crystal & space group & system & method & remark & result \\
\hline
pristine (010) facet of Pnma NiSi (smallest lattice constant b) & - & surface Ni atom (bonded to 5 Si, and to W of the adsorbate; 0.1 Å below the adsorbate-free surface's top heavy atom) beside reacted WCl6 (split into Cl4W (on Ni and Si) and 2 × Cl (on Si)), adsorbed at a surface density of 0.89 × 10¹⁴ per cm² & RPBE ΔSCF on r2SCAN+rVV10 geometries & its lab check passed, but had no case like this; the thin slab distorts; the surface is metastable, as it has a lower form; other products may be lower & EB(Ni 2p3/2) − EB(substrate Ni 2p3/2) -0.49 eV \\
WC & P-6m2 & randomly placed S atoms on C sites, 11.8 per 100 lattice sites, or 24% of the C sites & r2SCAN on PBEsol geometries & - & Fermi-level DOS per atom 0.28 states/(eV atom) \\
5-atom Ti cluster on the bare MgO(100) surface & - & unreacted with the surface & r2SCAN+rVV10 & this method missed its lab check & energy of the heaped or upright form less the flat-lying form -0.96 eV \\
amorphous HfO2 capacitor with TaN(001) electrodes & - & N atom (bonded to 1 Hf at 2.08 Å and 4 Ta at 2.13 to 2.27 Å; 0.7 Å outside the electrode's outer plane) in a stack & r2SCAN & one small model of the interface & Bader charge on N in the ground state -1.65 e \\
the Si vacancy on Si/Ti-terminated FeB-type TiSi(001) & - & ideal cut, lowest-energy termination & RPBE + transition-state theory with r2SCAN vibrations & the same calculation in r2SCAN missed its lab check on pure metals' adatoms; uses lower magnetic states in which it wasn't relaxed; this ideal face wouldn't be stable in equilibrium & log10 of the defect diffusion coefficient in cm²/s at 300 °C perpendicular to [010] -21.0; log10 [δ_sD_s (cm³/s)] across [010], 100 °C, stoichiometric compound -58.2; log10 [δ_sD_s (cm³/s)] across [010], 300 °C, stoichiometric compound -40.3; log10 [δ_sD_s (cm³/s)] across [010], 400 °C, stoichiometric compound -35.4 \\
isolated Pd atom on a suspended pristine 1T-HfS2 monolayer & - & adsorbed state, relaxed & r2SCAN+rVV10 & - & Bader effective charge of Pd, positive for electron loss 0.03 e; Hirshfeld-partitioned spin magnetization on Pd 0.00 μ_B; total magnetic moment 0 μ_B; shortest Pd-S distance 2.35 angstrom; shortest Pd-Hf distance 2.91 angstrom \\
P-doped silica glass (PSG, atomic P/Si = 1/8, Si32P4O74 supercell) & - & one Xe atom, guest stationary in the most stable position of one cell, its centre 3 Å from the nearest atom of the empty glass, nearest guest–host pair Xe–O at 3.25 Å & r2SCAN+rVV10 & the glass is a bond-switching model; bonds of the glass change; counted from a lower form of the glass & net charge on the Xe atom by Bader partitioning 0.05 e; Δr_max of the host atoms 2.55 angstrom; distortion energy of the glass matrix 0.07 eV \\
amorphous In-Ga-Zn oxide (In:Ga:Zn = 5:1:3) & - & In atom (neighbours O at 2.12, 2.12, 2.13, 2.18, 2.39 and 2.50 Å; nearest metal Zn at 3.01 Å; 5.82 Å from the defect) at an O vacancy holding one H (charge 0; as H on metal; the missing O was bonded to 2 In, 1 Ga and 1 Zn; nearest metals Ga at 2.0 Å, In at 2.1 Å, In at 2.2 Å, Zn at 2.4 Å and In at 3.4 Å) & LAK on r2SCAN geometries & not checked against measurements; a learned potential made the glass; the isotropic part lacks core polarization; this form is never the stable one in HSE06 & ¹¹⁵In isotropic hyperfine coupling constant 27.0 MHz; principal ¹¹⁵In hyperfine coupling constant of least magnitude 25.6 MHz; second-strongest principal hyperfine coupling to the indium-115 nucleus 25.7 MHz; largest-magnitude principal value of the ¹¹⁵In hyperfine tensor 29.6 MHz \\
zinc-blende ZnS(110), with one H2S for each top Zn, a third of them split into SH and H & - & surface S atom (bonded to H and 3 Zn; 2.2 Å below the surface's top heavy atom; one of 2 alike) & r2SCAN+rVV10 & the surface is metastable, as it has a lower form & bond length d(S-H) 1.35 angstrom; shortest S-Zn bond distance 2.39 angstrom; longest S–Zn bond length 2.47 angstrom \\
ZrO2:Be (Pca2₁, 3.12% cation-site substitution, 1.56% of O sites vacant for charge balance) & - & (111)-oriented film, ε = 0% (biaxial), one Zr31BeO63 special quasirandom structure, monodomain, x1 along the long cell axis, x3 along P referenced to fluorite & LDA & not checked against measurements; functionals disagree widely & 33 component of the piezoelectric stress tensor e -3.58 C m⁻² \\
HfO2:Sc (Pca2₁, 6.25% cation-site substitution, 1.56% of O sites vacant for charge balance) & - & zero external stress, random alloy modelled by one Hf30Sc2O63 SQS & r2SCAN & not checked against measurements & lattice parameter a 5.240 angstrom; b 5.030 angstrom; lattice parameter c 5.071 angstrom \\
O dangling bond with one Si back-bond near the SiO2/Si(001) interface (model 2) & - & at a depth of 3.8 Å in amorphous SiO2 from interface 2 & TASK & one site in one model; one charge is only metastable; its depth differs with its charge; the same calculation in HSE06 missed its lab check & thermodynamic charge-state transition energy (0/-1) from the top of the silicon valence band -0.49 eV \\
YCuAl & P-62m & r2SCAN lattice parameters and atomic positions & HSE06 + Boltzmann transport with a constant relaxation time & the same calculation in r2SCAN missed its lab check on Hall coefficients for a constant mean free path & normal Hall coefficient at 295 K (low field along a, negative for n-type conduction) 1.59 ×10⁻¹⁰ m³/C; ordinary weak-field Hall coefficient at 295 K with the field along the c axis (negative for electron-like carriers) 4.97 ×10⁻¹⁰ m³/C; orientationally averaged weak-field ordinary Hall coefficient at 295 K 2.72 ×10⁻¹⁰ m³/C \\
SiH3Cl/Ir(111) adsorption system & - & - & rev-vdW-DF2 & this method missed its lab check on binding energies; some starts fell apart, so it may be short-lived & Gibbs free energy change on adsorption (harmonic) at 200 °C and 10 Pa 0.67 eV; Gibbs free energy change on adsorption (harmonic) at 300 °C and 10 Pa 0.88 eV; Gibbs free energy change on adsorption (harmonic) at 400 °C and 10 Pa 1.09 eV \\
gaseous SiCl3(StBu) & - & name: (tert-butanethiolato)trichlorosilane & PBE0-D3(BJ)//ωB97X-D3(BJ) & not checked against measurements & vertical ionization potential 9.24 eV; first adiabatic ionization energy 8.84 eV; AEA (anion consists of loosely bound fragments) 1.16 eV; anion VDE (anion is a weakly bound complex of fragments) 3.62 eV \\
clean Rh(111) surface & - & C atom (in C4H10AlO; bonded to H, O and 2 C) of reacted AlMe2(OiPr) (split into C4H10AlO (on Rh) and CH3 (on Rh)), adsorbed at a surface density of 1.01 × 10¹⁴ per cm² & RPBE ΔSCF on r2SCAN+rVV10 geometries & its lab check passed, but had no case like this; other products may be lower & Fermi-referenced C 1s XPS binding energy calibrated to a single measured peak 286.14 eV \\
transition state for diffusion of H into the ferromagnetic Co(0001) surface & - & H areal density 2.1 nm⁻², path endpoints: lowest-energy subsurface sites ≤ 2.15 Å and 2.15–4.3 Å deep & rev-vdW-DF2 & - & largest atomic displacement in the host lattice 0.11 angstrom; host-lattice strain energy 0.23 eV \\
decomposition of adsorbed Al(CH3)3 to adsorbed Al(CH3)2 and adsorbed CH3 on Mo(110) with 10.7 preadsorbed F atoms per nm² & - & A = 1.12 nm² & harmonic transition-state theory on r2SCAN+rVV10//rev-vdW-DF2 & the same calculation in rev-vdW-DF2 missed its lab check on clean surfaces' barriers; the layer has a lower arrangement that the search missed; the saddle has no imaginary mode on a rigid slab; the layer rearranges into a higher form than its reference, and a lower one may exist; may be too fast, as any rise to the separated fragments isn't counted & log10 of the reactive sticking coefficient at 300 °C, neglecting site blocking by the layer 0.0 \\
substitutional F on the O site in amorphous Ga-Zn-O (Ga:Zn = 2:1) & - & site: O, original bonds: O–Ga 1.87 Å, O–Ga 1.90 Å, O–Ga 1.94 Å & HSE06 & a learned potential made the glass; not checked against measurements; one site in one model & (+1/-1) CTL below the CBM 0.14 eV \\
an isolated pair of neutral Ar and Ag atoms & - & lowest electronic state found, relative to the separate atoms & scalar-relativistic CCSD(T) & not checked against measurements & interaction energy ΔE_int at 0.3 Å 5960.4 eV; interaction energy ΔE_int at 0.35 Å 4082.7 eV; interaction energy ΔE_int at 0.4 Å 2849.4 eV; interaction energy ΔE_int at 0.45 Å 2056.3 eV; interaction energy ΔE_int at 0.5 Å 1523.2 eV; interaction energy ΔE_int at 0.6 Å 890.6 eV \\
gas-phase reaction B(SiCl3)Cl2 → BCl2 + SiCl3 & - & - & CCSD(T)//PBE0-D3(BJ) & not checked against measurements & BDE_298 363.6 kJ mol⁻¹ \\
a-Si3N4 with 4.3 NH2 sites and 4.3 NH sites per nm² of surface & - & O atom (bonded to 2 O) of intact adsorbed O3, adsorbed at a surface density of 0.86 × 10¹⁴ per cm² & PBEsol ΔSCF on r2SCAN+rVV10 geometries & not checked against measurements; one small patch, and a learned potential made the glass; the surface is metastable, as it has a lower form; at best metastable, as a reacted form is lower; less sure, as electrons probably drifted into a level that the hole pulls down & core-level O 1s binding-energy shift (relative to O bonded to 2 O in gaseous O3) -9.40 eV \\
β-Ga2O3 & - & Li_i diffusion, path: the lowest for long-range travel along one line, charge +1 & PBEsol & not checked against measurements & migration barrier 0.33 eV; ΔVm (> 0 if the migration barrier rises under compression) 0.8 Å3; biaxial strain sensitivity of the activation energy for migration, (001) plane, tension positive -30 meV/%; strain derivative of the migration barrier for uniaxial stress along [100] (tensile strain positive) -16 meV/% \\
gaseous InCl2(OH) & - & name: dichloro(hydroxo)indium & binary-encounter-Bethe (BEB) theory on Hartree-Fock orbitals with an ωB97M-V threshold & not checked against measurements & maximum of the total ionization cross section σ_ion(E) for electron collisions 11.2 Å²; electron energy at the ionization cross section maximum 80 eV \\